Relaxed structures from a DFT study of the etch step (*N)2Si(OH)2 + H3PO4(g) → (*N)Si(OH)2(OPO(OH)2)···*NH (H3PO4 adding across the Si-N back bond; once the site has reacted with 1 H2O; the site also has a dative bond to *NH2) on β-Si3N4(0001) with 6.0 NH2 and 6.0 NH per nm²

They can include metastable forms and reference structures, such as a clean host or a free molecule. Learned potentials proposed many of the starting structures, and made any amorphous part.

A slab (H49N68O6PSi45), relaxed in r2SCAN+rVV10 with the first 60 atoms held:
169
Lattice="13.1581 0 0 -6.5791 11.3953 0 0 0 27.5" pbc="T T F"
H 10.907 0.976 6
H 6.859 1.361 6
H 1.971 1.461 6
H 4.328 4.775 6
H 0.28 5.159 6
H 8.55 5.26 6
H -2.251 8.573 6
H 6.859 8.958 6
H 1.971 9.058 6
H 4.546 1.866 6.36
H -0.657 2.727 6.36
H 9.269 3.005 6.359
H -2.033 5.664 6.36
H 5.922 6.525 6.36
H 2.689 6.803 6.359
H 4.546 9.463 6.36
H -0.657 10.323 6.36
H -3.89 10.602 6.359
N 8.772 0 7.197
Si 10.487 0.212 7.197
Si 7.731 1.379 7.197
Si 1.52 2.207 7.197
N -0.203 2.392 7.197
N 4.609 2.426 7.197
N 8.752 2.779 7.197
N 2.193 3.798 7.197
Si 3.908 4.011 7.197
Si 1.152 5.177 7.197
Si 8.099 6.006 7.197
N -1.97 6.225 7.197
N 6.376 6.191 7.197
N 2.173 6.577 7.197
N -4.386 7.597 7.197
Si -2.672 7.809 7.197
Si 7.731 8.975 7.197
Si 1.52 9.804 7.197
N -0.203 9.989 7.197
N 4.609 10.023 7.197
N -4.406 10.375 7.197
N 4.386 0 8.649
N 10.985 1.02 8.649
N 1.97 1.372 8.649
N 6.783 1.406 8.649
Si 5.059 1.591 8.649
Si -1.152 2.42 8.649
Si 9.251 3.586 8.649
N -2.193 3.799 8.649
N 4.406 4.818 8.649
N 0.203 5.205 8.649
N 8.549 5.171 8.649
Si -1.52 5.389 8.649
Si 5.427 6.218 8.649
Si 2.672 7.384 8.649
N 4.386 7.597 8.649
N -2.173 8.617 8.649
N 1.97 8.969 8.649
N 6.782 9.003 8.649
Si 5.059 9.188 8.649
Si -1.152 10.017 8.649
Si -3.908 11.183 8.649
Si 10.504 0.2 10.11
Si 7.739 1.377 10.097
Si 1.515 2.193 10.136
N -0.218 2.403 10.11
N 4.614 2.41 10.092
N 8.761 2.781 10.09
N 2.192 3.784 10.114
Si 3.909 3.997 10.098
Si 1.164 5.177 10.094
Si 8.078 6.009 10.099
N -1.967 6.222 10.083
N 6.354 6.185 10.098
N 2.18 6.585 10.091
N 8.768 7.597 10.122
Si -2.671 7.805 10.103
Si 7.736 8.983 10.096
Si 1.508 9.802 10.102
N -0.218 9.988 10.095
N 4.629 10.013 10.102
N -4.393 10.381 10.089
N 2.205 11.392 10.13
N 6.799 1.399 11.545
Si -1.209 2.448 11.52
Si 9.225 3.607 11.539
N 4.376 4.805 11.55
N 0.207 5.202 11.538
N 8.523 5.173 11.547
Si -1.505 5.407 11.535
Si -3.898 11.186 11.542
N 4.39 0 11.648
N 11.011 1.009 11.581
N 1.901 1.34 11.614
Si 5.083 1.591 11.553
N 10.94 3.826 11.61
Si 5.404 6.189 11.562
Si 2.672 7.397 11.551
N -2.172 8.592 11.561
N 1.953 8.968 11.552
N 6.798 9.005 11.55
Si 5.077 9.181 11.567
Si -1.164 9.994 11.559
N 4.391 7.595 11.652
N 4.6 2.474 12.921
N 8.735 2.725 12.914
N 6.411 6.173 12.946
N -1.983 6.253 12.929
N 2.176 6.523 12.928
N -0.16 10.002 12.94
N -4.371 10.241 12.911
Si 10.465 0.214 13.04
Si 7.715 1.359 13.016
Si 3.828 3.997 12.997
Si 1.163 5.16 12.99
Si 8.105 5.972 13.023
Si -2.668 7.809 13.047
Si 7.726 8.865 13.001
Si 1.535 9.798 13.016
N 4.554 10.044 12.951
N -0.279 2.614 13.055
N 2.118 3.744 13.084
N 2.181 11.394 13.15
Si 1.495 2.075 13.183
N 8.789 7.543 13.151
H -0.415 3.566 13.432
H -5.448 11.131 13.472
H 4.203 1.865 13.633
H 2.921 6.471 13.623
H 6.074 6.837 13.644
H 4.118 9.405 13.617
H -0.505 10.667 13.631
O 0.479 0.482 13.718
H -0.883 2.049 13.707
H 9.201 3.063 13.745
H -2.298 5.62 13.658
H -3.695 10.288 13.671
N 6.749 1.31 14.437
N 4.222 4.901 14.421
N 0.156 5.104 14.4
N 6.727 8.798 14.391
N 2.112 8.984 14.422
N 10.988 1.07 14.462
O 2.462 1.724 14.492
N 8.636 5.145 14.455
N -2.22 8.555 14.513
H 6.058 9.537 14.546
H 6.057 2.022 14.61
H 5.2 5.096 14.583
H -0.429 5.897 14.616
H 1.799 8.04 14.595
H -1.29 8.928 14.616
H 0.329 0.388 14.707
H 8.05 4.39 14.786
H 2.435 0.857 14.949
H 10.256 1.544 14.972
H 11.569 0.571 15.131
H -2.881 9.014 15.127
H 0.61 4.736 15.226
H 8.826 5.783 15.218
H 7.176 0.962 15.281
H 3.786 4.526 15.253
H 7.22 8.594 15.251
H 2.122 9.536 15.268
O -4.08 10.767 15.915
O 0.033 0.049 16.246
P -5.276 10.876 16.802
O 7.614 9.383 17.364
H 6.79 9.349 17.862
O 1.635 0.34 18.118
H 2.54 0.179 18.405

A slab (H46N68O2Si45), relaxed in r2SCAN+rVV10 with the first 60 atoms held:
161
Lattice="13.1581 0 0 -6.5791 11.3953 0 0 0 27.5" pbc="T T F"
H 10.907 0.976 6
H 6.859 1.361 6
H 1.971 1.461 6
H 4.328 4.775 6
H 0.28 5.159 6
H 8.55 5.26 6
H -2.251 8.573 6
H 6.859 8.958 6
H 1.971 9.058 6
H 4.546 1.866 6.36
H -0.657 2.727 6.36
H 9.269 3.005 6.359
H -2.033 5.664 6.36
H 5.922 6.525 6.36
H 2.689 6.803 6.359
H 4.546 9.463 6.36
H -0.657 10.323 6.36
H -3.89 10.602 6.359
N 8.772 0 7.197
Si 10.487 0.212 7.197
Si 7.731 1.379 7.197
Si 1.52 2.207 7.197
N -0.203 2.392 7.197
N 4.609 2.426 7.197
N 8.752 2.779 7.197
N 2.193 3.798 7.197
Si 3.908 4.011 7.197
Si 1.152 5.177 7.197
Si 8.099 6.006 7.197
N -1.97 6.225 7.197
N 6.376 6.191 7.197
N 2.173 6.577 7.197
N -4.386 7.597 7.197
Si -2.672 7.809 7.197
Si 7.731 8.975 7.197
Si 1.52 9.804 7.197
N -0.203 9.989 7.197
N 4.609 10.023 7.197
N -4.406 10.375 7.197
N 4.386 0 8.649
N 10.985 1.02 8.649
N 1.97 1.372 8.649
N 6.783 1.406 8.649
Si 5.059 1.591 8.649
Si -1.152 2.42 8.649
Si 9.251 3.586 8.649
N -2.193 3.799 8.649
N 4.406 4.818 8.649
N 0.203 5.205 8.649
N 8.549 5.171 8.649
Si -1.52 5.389 8.649
Si 5.427 6.218 8.649
Si 2.672 7.384 8.649
N 4.386 7.597 8.649
N -2.173 8.617 8.649
N 1.97 8.969 8.649
N 6.782 9.003 8.649
Si 5.059 9.188 8.649
Si -1.152 10.017 8.649
Si -3.908 11.183 8.649
Si 10.506 0.197 10.11
Si 7.741 1.378 10.097
Si 1.516 2.189 10.148
N -0.22 2.404 10.106
N 4.619 2.413 10.089
N 8.755 2.785 10.088
N 2.189 3.785 10.119
Si 3.906 3.996 10.098
Si 1.161 5.175 10.096
Si 8.074 6.008 10.1
N -1.967 6.222 10.083
N 6.352 6.182 10.099
N 2.175 6.585 10.089
N 8.768 7.596 10.13
Si -2.671 7.804 10.098
Si 7.741 8.99 10.099
Si 1.509 9.8 10.104
N -0.215 9.989 10.093
N 4.629 10.01 10.099
N -4.39 10.384 10.093
N 2.207 11.391 10.136
N 6.805 1.404 11.548
Si -1.215 2.449 11.51
Si 9.216 3.609 11.54
N 0.204 5.203 11.543
Si -1.51 5.403 11.534
Si 2.67 7.389 11.549
N 4.39 0.004 11.642
N 11.017 1 11.585
N 1.905 1.347 11.62
Si 5.084 1.594 11.55
N 10.927 3.826 11.597
N 4.369 4.801 11.554
N 8.505 5.172 11.554
Si 5.397 6.181 11.56
N 4.387 7.587 11.639
N -2.163 8.593 11.556
N 1.95 8.962 11.555
N 6.803 9.011 11.557
Si 5.082 9.167 11.553
Si -1.163 10.007 11.553
Si -3.909 11.198 11.559
N 4.622 2.479 12.918
N 8.754 2.717 12.924
N -2.017 6.239 12.929
N 6.402 6.196 12.946
N 2.187 6.5 12.923
N -0.159 10.013 12.938
N 4.55 10.016 12.932
N -4.34 10.252 12.93
Si 10.478 0.188 13.036
Si 7.723 1.354 13.015
N -0.298 2.647 13.026
Si 3.818 3.982 13.001
Si 1.17 5.135 12.993
Si 8.094 5.984 13.025
Si -2.679 7.807 13.013
Si 7.737 8.914 13.009
Si 1.535 9.795 13.018
N 2.11 3.713 13.124
Si 1.47 2.003 13.244
N 8.778 7.559 13.184
N 2.192 11.389 13.178
H -0.43 3.602 13.387
H 4.216 1.863 13.623
H -2.421 5.602 13.613
H 2.941 6.441 13.609
H 6.05 6.852 13.642
H 4.124 9.38 13.605
H -3.566 10.173 13.591
H -0.495 10.695 13.616
H -0.87 2.11 13.693
H 9.456 2.79 13.653
H -5.5 11.26 13.78
O 0.541 0.668 13.9
N 6.736 1.293 14.428
N 4.232 4.896 14.42
N 0.145 5.12 14.393
N 8.651 5.15 14.437
N -2.234 8.701 14.426
N 6.732 8.88 14.411
N 2.099 8.96 14.419
N 10.993 0.996 14.481
O 2.624 1.709 14.496
H -1.254 8.916 14.545
H 6.066 9.632 14.518
H 6.055 2.023 14.576
H 8.251 4.241 14.619
H 5.217 5.067 14.565
H -0.469 5.904 14.553
H 1.81 8.002 14.552
H 11.915 0.711 14.806
H 2.358 0.932 14.991
H 10.322 1.015 15.234
H 0.594 4.8 15.24
H 7.197 1.016 15.282
H 3.812 4.504 15.253
H 8.626 5.723 15.27
H -2.649 8.367 15.284
H 7.226 8.704 15.275
H 2.075 9.486 15.28

A slab (H49N68O6PSi45), relaxed in r2SCAN+rVV10 with the first 60 atoms held:
169
Lattice="13.1581 0 0 -6.5791 11.3953 0 0 0 27.5" pbc="T T F"
H 10.907 0.976 6
H 6.859 1.361 6
H 1.971 1.461 6
H 4.328 4.775 6
H 0.28 5.159 6
H 8.55 5.26 6
H -2.251 8.573 6
H 6.859 8.958 6
H 1.971 9.058 6
H 4.546 1.866 6.36
H -0.657 2.727 6.36
H 9.269 3.005 6.359
H -2.033 5.664 6.36
H 5.922 6.525 6.36
H 2.689 6.803 6.359
H 4.546 9.463 6.36
H -0.657 10.323 6.36
H -3.89 10.602 6.359
N 8.772 0 7.197
Si 10.487 0.212 7.197
Si 7.731 1.379 7.197
Si 1.52 2.207 7.197
N -0.203 2.392 7.197
N 4.609 2.426 7.197
N 8.752 2.779 7.197
N 2.193 3.798 7.197
Si 3.908 4.011 7.197
Si 1.152 5.177 7.197
Si 8.099 6.006 7.197
N -1.97 6.225 7.197
N 6.376 6.191 7.197
N 2.173 6.577 7.197
N -4.386 7.597 7.197
Si -2.672 7.809 7.197
Si 7.731 8.975 7.197
Si 1.52 9.804 7.197
N -0.203 9.989 7.197
N 4.609 10.023 7.197
N -4.406 10.375 7.197
N 4.386 0 8.649
N 10.985 1.02 8.649
N 1.97 1.372 8.649
N 6.783 1.406 8.649
Si 5.059 1.591 8.649
Si -1.152 2.42 8.649
Si 9.251 3.586 8.649
N -2.193 3.799 8.649
N 4.406 4.818 8.649
N 0.203 5.205 8.649
N 8.549 5.171 8.649
Si -1.52 5.389 8.649
Si 5.427 6.218 8.649
Si 2.672 7.384 8.649
N 4.386 7.597 8.649
N -2.173 8.617 8.649
N 1.97 8.969 8.649
N 6.782 9.003 8.649
Si 5.059 9.188 8.649
Si -1.152 10.017 8.649
Si -3.908 11.183 8.649
Si 10.504 0.199 10.11
Si 7.739 1.377 10.097
Si 1.515 2.194 10.136
N -0.218 2.403 10.11
N 4.614 2.41 10.092
N 8.76 2.781 10.089
N 2.192 3.785 10.115
Si 3.909 3.997 10.098
Si 1.164 5.178 10.094
Si 8.078 6.009 10.099
N -1.968 6.222 10.082
N 6.354 6.184 10.099
N 2.18 6.585 10.091
N 8.768 7.597 10.122
Si -2.671 7.805 10.103
Si 7.736 8.983 10.097
Si 1.508 9.802 10.103
N -0.218 9.988 10.095
N 4.63 10.013 10.102
N -4.393 10.381 10.089
N 2.206 11.392 10.13
N 6.8 1.4 11.546
Si -1.21 2.448 11.52
Si 9.224 3.607 11.538
N 0.206 5.202 11.538
N 8.521 5.172 11.547
Si -1.506 5.407 11.535
Si -3.896 11.186 11.54
N 4.391 0 11.648
N 11.012 1.008 11.582
N 1.904 1.341 11.612
Si 5.084 1.591 11.553
N 10.938 3.826 11.61
N 4.375 4.804 11.551
Si 5.404 6.187 11.563
Si 2.673 7.397 11.551
N -2.173 8.592 11.562
N 1.953 8.968 11.552
N 6.798 9.004 11.551
Si 5.078 9.18 11.567
Si -1.164 9.993 11.559
N 4.391 7.594 11.651
N 4.599 2.474 12.92
N 8.735 2.724 12.914
N 6.41 6.172 12.947
N -1.985 6.252 12.929
N 2.176 6.522 12.928
N -0.159 10.002 12.94
N -4.37 10.239 12.907
Si 10.467 0.211 13.041
Si 7.716 1.357 13.016
Si 3.826 3.996 12.998
Si 1.162 5.16 12.99
Si 8.104 5.97 13.023
Si -2.67 7.808 13.048
Si 7.725 8.865 13.004
Si 1.536 9.797 13.018
N 4.556 10.042 12.95
N -0.281 2.617 13.056
N 2.116 3.744 13.085
Si 1.492 2.074 13.182
N 8.787 7.542 13.154
N 2.183 11.393 13.151
H -0.417 3.57 13.431
H -5.456 11.135 13.45
H 4.207 1.863 13.632
H 2.92 6.473 13.625
H 6.072 6.835 13.646
H 4.123 9.403 13.618
H -0.505 10.664 13.633
O 0.483 0.489 13.708
H -0.884 2.053 13.708
H 9.234 3.033 13.737
H -2.309 5.619 13.654
H -3.71 10.305 13.678
N 6.748 1.308 14.436
N 4.219 4.895 14.425
N 0.153 5.108 14.399
N 6.728 8.802 14.394
N 2.113 8.983 14.422
N 10.989 1.064 14.466
O 2.461 1.728 14.496
N 8.642 5.143 14.451
N -2.213 8.539 14.521
H 6.061 2.025 14.609
H 5.196 5.092 14.59
H -0.436 5.901 14.608
H 1.804 8.04 14.602
H -1.275 8.901 14.607
H 6.055 9.535 14.558
H 0.345 0.381 14.706
H 8.076 4.37 14.772
H 2.446 0.846 14.927
H 10.25 1.512 14.99
H 11.582 0.566 15.124
H -2.861 9.06 15.099
H 0.608 4.75 15.228
H 8.82 5.778 15.22
H 7.174 0.959 15.281
H 3.782 4.518 15.256
H 7.204 8.577 15.258
H 2.15 9.534 15.268
O -4.046 10.788 15.892
O 0.083 0.058 16.205
P -5.235 10.908 16.8
O 7.532 9.495 17.456
H 2.493 0.944 17.892
H -4.903 9.147 17.988
O 1.773 0.344 18.111

A slab (H46N68O2Si45), relaxed in r2SCAN+rVV10 with the first 60 atoms held:
161
Lattice="13.1581 0 0 -6.5791 11.3953 0 0 0 27.5" pbc="T T F"
H 10.907 0.976 6
H 6.859 1.361 6
H 1.971 1.461 6
H 4.328 4.775 6
H 0.28 5.159 6
H 8.55 5.26 6
H -2.251 8.573 6
H 6.859 8.958 6
H 1.971 9.058 6
H 4.546 1.866 6.36
H -0.657 2.727 6.36
H 9.269 3.005 6.359
H -2.033 5.664 6.36
H 5.922 6.525 6.36
H 2.689 6.803 6.359
H 4.546 9.463 6.36
H -0.657 10.323 6.36
H -3.89 10.602 6.359
N 8.772 0 7.197
Si 10.487 0.212 7.197
Si 7.731 1.379 7.197
Si 1.52 2.207 7.197
N -0.203 2.392 7.197
N 4.609 2.426 7.197
N 8.752 2.779 7.197
N 2.193 3.798 7.197
Si 3.908 4.011 7.197
Si 1.152 5.177 7.197
Si 8.099 6.006 7.197
N -1.97 6.225 7.197
N 6.376 6.191 7.197
N 2.173 6.577 7.197
N -4.386 7.597 7.197
Si -2.672 7.809 7.197
Si 7.731 8.975 7.197
Si 1.52 9.804 7.197
N -0.203 9.989 7.197
N 4.609 10.023 7.197
N -4.406 10.375 7.197
N 4.386 0 8.649
N 10.985 1.02 8.649
N 1.97 1.372 8.649
N 6.783 1.406 8.649
Si 5.059 1.591 8.649
Si -1.152 2.42 8.649
Si 9.251 3.586 8.649
N -2.193 3.799 8.649
N 4.406 4.818 8.649
N 0.203 5.205 8.649
N 8.549 5.171 8.649
Si -1.52 5.389 8.649
Si 5.427 6.218 8.649
Si 2.672 7.384 8.649
N 4.386 7.597 8.649
N -2.173 8.617 8.649
N 1.97 8.969 8.649
N 6.782 9.003 8.649
Si 5.059 9.188 8.649
Si -1.152 10.017 8.649
Si -3.908 11.183 8.649
Si 10.506 0.197 10.11
Si 7.741 1.378 10.096
Si 1.517 2.189 10.148
N -0.219 2.404 10.106
N 4.619 2.413 10.089
N 8.754 2.785 10.087
N 2.19 3.785 10.119
Si 3.907 3.997 10.099
Si 1.161 5.176 10.096
Si 8.074 6.008 10.1
N -1.967 6.222 10.083
N 6.352 6.182 10.1
N 2.176 6.585 10.089
N 8.768 7.596 10.131
Si -2.671 7.804 10.098
Si 7.74 8.99 10.099
Si 1.509 9.8 10.104
N -0.215 9.989 10.093
N 4.629 10.01 10.099
N -4.39 10.384 10.093
N 2.207 11.391 10.136
N 6.804 1.403 11.547
Si -1.214 2.449 11.509
Si 9.216 3.608 11.539
N 0.204 5.204 11.544
Si -1.509 5.403 11.534
Si 2.671 7.389 11.549
N 4.39 0.003 11.642
N 11.016 1.001 11.583
N 1.905 1.347 11.62
Si 5.083 1.594 11.55
N 10.927 3.826 11.596
N 4.369 4.801 11.554
N 8.506 5.172 11.553
Si 5.398 6.182 11.562
N 4.389 7.588 11.641
N -2.164 8.592 11.556
N 1.95 8.963 11.555
N 6.803 9.011 11.558
Si 5.082 9.168 11.556
Si -1.164 10.006 11.553
Si -3.909 11.197 11.559
N 4.621 2.479 12.918
N 8.755 2.715 12.921
N -2.016 6.238 12.929
N 6.403 6.195 12.948
N 2.189 6.5 12.923
N -0.159 10.012 12.937
N 4.552 10.021 12.934
N -4.34 10.251 12.931
Si 10.476 0.192 13.035
Si 7.721 1.354 13.014
N -0.297 2.648 13.023
Si 3.818 3.981 13.002
Si 1.171 5.135 12.993
Si 8.095 5.981 13.026
Si -2.678 7.806 13.014
Si 7.738 8.913 13.01
Si 1.535 9.795 13.018
N 2.11 3.713 13.124
Si 1.469 2.002 13.243
N 8.779 7.557 13.186
N 2.191 11.389 13.176
H -0.428 3.603 13.383
H 4.214 1.862 13.622
H -2.421 5.6 13.613
H 2.943 6.44 13.609
H 6.053 6.851 13.644
H 4.126 9.385 13.608
H -3.568 10.175 13.594
H -0.496 10.694 13.617
H -0.872 2.113 13.69
H 9.456 2.79 13.65
H -5.505 11.26 13.778
O 0.537 0.668 13.899
N 6.735 1.293 14.427
N 4.232 4.895 14.42
N 0.147 5.121 14.394
N 8.654 5.139 14.435
N -2.234 8.7 14.427
N 6.733 8.88 14.413
N 2.099 8.959 14.418
N 10.989 1.01 14.475
O 2.622 1.707 14.495
H 1.812 8.001 14.55
H -1.254 8.915 14.548
H 6.068 9.632 14.518
H 6.05 2.019 14.574
H 8.245 4.232 14.61
H 5.218 5.065 14.566
H -0.466 5.906 14.553
H 11.902 0.722 14.817
H 2.355 0.93 14.989
H 10.31 1.075 15.219
H 0.597 4.804 15.241
H 7.193 1.014 15.281
H 3.812 4.503 15.253
H 8.624 5.707 15.271
H -2.649 8.363 15.284
H 7.229 8.707 15.276
H 2.074 9.484 15.28
